DFT results

| crystal | space group | method | net moment [μB/atom] |
|---|---|---|---|
| sodium hexahydroaluminate | R3̄ | PBEsol | 0.00 |
| CsNaTiO3 | I4mm | r2SCAN | 0.00 |